DFT results

1. α-Al2O3 (space group R-3c), Ag_Al defect, charge 0, spin 1, about C3 symmetry, nucleus: O with 3 Al at 1.84 to 1.99 Å and 1 Ag at 2.13 Å, 2.13 Å from the atom with the most spin, mean of 3 alike: r2SCAN on HSE06 geometries (remark: in a test radical the isotropic part was over 25% off the all-electron value) ¹⁷O isotropic hyperfine coupling constant -31.9 MHz, ¹⁷O anisotropic HFCC A_aniso (A∥ = A_iso + 2A_aniso) -16.2 MHz
2. HfZrO4 (space group Pc), Mg_Hf-H_i associate, polar orthorhombic phase, Hf and Zr in alternate (001) planes, charge 0, spin 1/2, about C1 symmetry, nucleus: O with 1 Mg at 2.10 Å, 1 Hf at 2.27 Å and 1 Zr at 2.27 Å, with the most spin: HSE06 (remark: this charge is never the stable one) ¹⁷O isotropic hyperfine coupling constant -46.9 MHz, ¹⁷O anisotropic HFCC A_aniso (A∥ = A_iso + 2A_aniso) -126 MHz, CQ(¹⁷O) -14.5 MHz, asymmetry parameter η 0.04, atomic spin population (Voronoi partitioning) 0.849 electrons, integrated s spin density inside the atomic PAW sphere 0.012 electrons
3. β-Ga2O3, Be_Ga-Fe_Ga associate, charge -1, spin 5/2, on the Ga site with 4 O at a mean 1.84 Å and the Ga site with 6 O at a mean 2.00 Å, about C1 symmetry, nucleus: O with 2 Ga at 1.83 Å and 1 Fe at 1.97 Å, 1.97 Å from the atom with the most spin: PBEsol on HSE06 geometries ¹⁷O isotropic hyperfine coupling constant -17.4 MHz, ¹⁷O anisotropic HFCC A_aniso (A∥ = A_iso + 2A_aniso) -1.74 MHz, CQ(¹⁷O) 5.71 MHz, atomic spin population (Voronoi partitioning) 0.131 electrons
4. monoclinic HfO2, Sn_Hf-W_Hf associate, charge +1, spin 1/2, about C1 symmetry, nucleus: O with 1 W at 1.97 Å and 2 Hf at 2.10 to 2.17 Å, 1.97 Å from the atom with the most spin: HSE06 ¹⁷O isotropic hyperfine coupling constant 0.26 MHz, ¹⁷O anisotropic HFCC A_aniso (A∥ = A_iso + 2A_aniso) -5.71 MHz, CQ(¹⁷O) -2.98 MHz, asymmetry parameter η 0.52, atomic spin population (Voronoi partitioning) 0.037 electrons, p-projected spin magnetization within the atom's PAW sphere 0.012 electrons
5. rutile GeO2 (space group P42/mnm), Hg on Ge's site, charge 0, spin 1, about D2h symmetry, nucleus: O with 2 Ge at 1.84 to 1.87 Å and 1 Hg at 2.08 Å, 2.08 Å from the atom with the most spin, mean of 4 alike: HSE06 ¹⁷O isotropic hyperfine coupling constant -31.9 MHz, ¹⁷O anisotropic HFCC A_aniso (A∥ = A_iso + 2A_aniso) -20.3 MHz, CQ(¹⁷O) 9.46 MHz, asymmetry parameter η 0.17, atomic spin population (Voronoi partitioning) 0.229 electrons, integrated s spin density inside the atomic PAW sphere 0.009 electrons
6. C-type Y2O3, Ca_Y defect, charge 0, spin 1/2, on the Y site with 6 O at a mean 2.28 Å, about C1 symmetry, nucleus: O with 3 Y at 2.30 to 2.53 Å and 1 Ca at 2.52 Å, with the most spin: r2SCAN on HSE06 geometries (remark: a lower, rearranged state exists; in a test radical the isotropic part was over 25% off the all-electron value) ¹⁷O isotropic hyperfine coupling constant -69.6 MHz, ¹⁷O anisotropic HFCC A_aniso (A∥ = A_iso + 2A_aniso) -94.5 MHz
7. monoclinic ZrO2 (space group P2_1/c), Ga_Zr defect, charge +2, spin 3/2, about C1 symmetry, nucleus: O with 3 Zr at 2.18 to 2.24 Å, 2.62 Å from the atom with the most spin: r2SCAN on HSE06 geometries (remark: a lower, rearranged state exists; in a test radical the isotropic part was over 25% off the all-electron value) ¹⁷O isotropic hyperfine coupling constant -29.3 MHz, ¹⁷O anisotropic HFCC A_aniso (A∥ = A_iso + 2A_aniso) -36.5 MHz
8. MgO (space group Fm-3m), B_Mg-Sc_Mg associate, charge -1, spin 1/2, about Cs symmetry, nucleus: O with 5 Mg at 2.05 to 2.21 Å and 1 Sc at 2.13 Å, 2.96 Å from the atom with the most spin: HSE06 ¹⁷O isotropic hyperfine coupling constant -16.9 MHz, ¹⁷O anisotropic HFCC A_aniso (A∥ = A_iso + 2A_aniso) -4.33 MHz, CQ(¹⁷O) -1.25 MHz, asymmetry parameter η 0.38, atomic spin population (Voronoi partitioning) 0.032 electrons, integrated s spin density inside the atomic PAW sphere 0.002 electrons
9. alpha-quartz SiO2, Sn_Si-Zr_Si associate, charge +1, spin 1/2, about C1 symmetry, nucleus: O with 1 Si at 1.62 Å and 1 Zr at 1.93 Å, 2.57 Å from the atom with the most spin: PBEsol on HSE06 geometries ¹⁷O isotropic hyperfine coupling constant -12.2 MHz, ¹⁷O anisotropic HFCC A_aniso (A∥ = A_iso + 2A_aniso) -13.5 MHz, CQ(¹⁷O) -2.22 MHz, atomic spin population (Voronoi partitioning) 0.084 electrons
10. bixbyite In2O3 (space group Ia-3), Rh_In defect, charge +1, spin 1/2, on the In site with 6 O at a mean 2.18 Å, about Ci symmetry, nucleus: O with 4 In at 2.11 to 2.24 Å, 4.06 Å from the atom with the most spin, mean of 2 alike: PBEsol on HSE06 geometries ¹⁷O isotropic hyperfine coupling constant -4.67 MHz, ¹⁷O anisotropic HFCC A_aniso (A∥ = A_iso + 2A_aniso) -4.11 MHz, CQ(¹⁷O) -1.85 MHz, atomic spin population (Voronoi partitioning) 0.025 electrons
11. hafnon (HfSiO4), P_Si-P_Si associate, charge -1, spin 1/2, about C1 symmetry, nucleus: O with 1 P at 1.72 Å and 2 Hf at 2.11 to 2.12 Å, 1.72 Å from the atom with the most spin, the lower in isotropic coupling's size of 2 such: HSE06 (remark: this charge is never the stable one) ¹⁷O isotropic hyperfine coupling constant -45.6 MHz, ¹⁷O anisotropic HFCC A_aniso (A∥ = A_iso + 2A_aniso) -14.3 MHz, CQ(¹⁷O) -3.82 MHz, asymmetry parameter η 0.50, atomic spin population (Voronoi partitioning) 0.096 electrons, integrated s spin density inside the atomic PAW sphere 0.005 electrons
12. rutile TiO2 (space group P42/mnm), Rh on Ti's site, charge 0, spin 1/2, about C2h symmetry, nucleus: O with 2 Ti at 1.93 to 1.98 Å and 1 Rh at 1.98 Å, 1.98 Å from the atom with the most spin, mean of 2 alike: DD-PBE0 on HSE06 geometries ¹⁷O isotropic hyperfine coupling constant -3.10 MHz, ¹⁷O anisotropic HFCC A_aniso (A∥ = A_iso + 2A_aniso) -8.87 MHz, CQ(¹⁷O) -4.82 MHz, atomic spin population (Voronoi partitioning) 0.048 electrons